Calculated properties

Formula & Symmetry & System & Method & Remark & Result \\
\hline
ZnBeSi2N4 & I-4 & valence-band holes & r2SCAN with spin–orbit coupling & - & highest power factor over relaxation time (300 K) 23 ×10¹⁰ W/(m K² s); highest power factor over relaxation time (600 K) 55 ×10¹⁰ W/(m K² s); highest power factor over relaxation time (900 K) 69 ×10¹⁰ W/(m K² s) \\
Ba4AgSb3O12 & Im-3m & - & r2SCAN with spin–orbit coupling & The undoped crystal's own electrons and holes change the coefficient by 10 μV/K or more up to 10¹⁹ per cm³ at 600 K and up to 10²⁰ at 900 K, and the second set's often at heavier doping and lower temperature too. Those values, of which some even have their sign reversed, hang on the gap, and on giving electrons and holes the same relaxation time. r2SCAN usually makes a gap too narrow. HSE06 gives these bands a gap of 1.23 eV & undoped Seebeck coefficient (300 K) -468 μV/K; undoped Seebeck coefficient (600 K) -254 μV/K; undoped Seebeck coefficient (900 K) -189 μV/K \\
ordered W0.75Mo0.25 & P2/m & - & PBEsol with spin–orbit coupling & - & superconducting temperature at other mu star (0.10) 0.00 K; superconducting temperature at other mu star (0.16) 0.00 K \\
La3OsO7 & Cmcm & - & DFT (r2SCAN) & - & net magnetic moment 0.00 μB per atom \\
CuMoO4 & P-1 & - & DFT (r2SCAN) & without LO-TO splitting & highest zone-center phonon frequency 926 cm⁻¹ \\
FeB-type MnB & - & calculated at 600 K & DFT (r2SCAN) & - & frequency below which heat is carried (50%) 157 cm-1; frequency below which heat is carried (90%) 242 cm-1 \\
Ba2IrO5 & Pnma & at 300 K & DFT (r2SCAN) & - & lattice thermal conductivity 1.6 W/(m K); isotopically pure lattice thermal conductivity 1.6 W/(m K); lattice thermal conductivity in 100 nm grains 1.3 W/(m K); lattice thermal diffusivity 0.71 mm²/s; isochoric heat capacity 2.25 MJ/(m³ K); heat capacity weighted anharmonic linewidth percent of frequency 2.9 \\
Ac2O2Se & P-3m1 & calculated at 300 K & DFT (r2SCAN) & - & lattice thermal conductivity 9.8 W/(m K); isotopically pure lattice thermal conductivity 9.9 W/(m K); lattice thermal conductivity in 100 nm grains 5.8 W/(m K); lattice thermal diffusivity 6.0 mm²/s; isochoric heat capacity 1.63 MJ/(m³ K); heat capacity weighted anharmonic linewidth percent of frequency 1.2 \\
CuRhSnS4 & Imma & - & r2SCAN with spin–orbit coupling & The undoped crystal's own electrons and holes change the coefficient by 10 μV/K or more up to 10¹⁸ per cm³ at 600 K and up to 10¹⁹ at 900 K, and the second set's often at heavier doping and lower temperature too. Those values, of which some even have their sign reversed, hang on the gap, and on giving electrons and holes the same relaxation time. r2SCAN usually makes a gap too narrow. HSE06 gives these bands a gap of 1.55 eV & undoped Seebeck coefficient with scattering by density of states (600 K) -547 μV/K; undoped Seebeck coefficient with scattering by density of states (900 K) -433 μV/K \\
Cu2CdGeTeS3 & Cm & - & HSE06 with spin–orbit coupling & - & undoped conductivity over relaxation time (600 K) 4.9e-05 ×10¹⁸ per Ω m s; undoped conductivity over relaxation time (900 K) 0.0044 ×10¹⁸ per Ω m s \\
BaNiTeO6 & P312 & - & r2SCAN+U & - & rms displacement along one axis at 0 K (Ba) 0.038 Å; rms displacement along one axis at 0 K (Ni) 0.035 Å; rms displacement along one axis at 0 K (Te) 0.030 Å; rms displacement along one axis at 0 K (O) 0.056 Å \\
Ag2PbO2 & C2/c & - & r2SCAN with spin–orbit coupling & - & undoped conductivity over relaxation time (900 K) 0.00078 ×10¹⁸ per Ω m s \\
AgCd2InS4 & I-42m & - & DFT (r2SCAN) & - & powder d 11.0 pm/V; largest d with pump and harmonic polarised alike 15.0 pm/V; Miller ratio 0.089 pm/V \\
Sr3Te2Se & P-3m1 & at 300 K & r2SCAN+rVV10 & - & median free path (heat carriers) 27 nm; median speed (heat carriers) 1.8 km/s; median lifetime (heat carriers) 14 ps \\
Th(NO3)2(OH)2·2H2O & C2/c & valence-band holes & r2SCAN with spin–orbit coupling & The holes are so heavy that they may hop rather than move in bands, which the calculation assumes & Seebeck coefficient at 600 K (doping 1e+18 per cm³) 840 μV/K; Seebeck coefficient at 600 K (doping 1e+19 per cm³) 642 μV/K; Seebeck coefficient at 600 K (doping 1e+20 per cm³) 443 μV/K; Seebeck coefficient at 600 K (doping 1e+21 per cm³) 243 μV/K \\
MnPd2 & Pnma & calculated at 300 K & DFT (r2SCAN) & - & median free path (heat carriers) 11 nm; median speed (heat carriers) 2.2 km/s; median lifetime (heat carriers) 4.6 ps \\